First-principles data

ordered Ta$_{0.5}$Nb$_{0.5}$P (#7), Pc-ordered, unlike-pair fraction 75%
functional: WC
remark: doubtful: it includes the strain energy of another functional's geometry
energy relative to the Pc order with 38% unlike pairs: -0.111 meV/atom